| Formula | Case | Theory | Remark | log10 of the reaction rate per free site in s⁻¹ from the gas at 1 Torr and 400 °C | log10 of the reaction rate per free site in s⁻¹ from the gas at 1 Torr and 600 °C | log10 of the reaction rate per free site in s⁻¹ from the gas at 1 Torr and 800 °C | log10 of the reaction rate per free site in s⁻¹ from the gas at 1 Torr and 1000 °C |
|---|---|---|---|---|---|---|---|
| chlorine-passivated silicon (001) 2×1 surface at −1.5% strain parallel to the surface | reaction H2(g) + Cl* → H* + HCl(g) (exchange with a surface group; the two bonds swap partners) at a surface Si atom, surface cell area 2.29 nm² | transition-state theory on r²SCAN+rVV10 | not checked against measurements | -11.1 | -7.6 | -5.4 | -3.8 |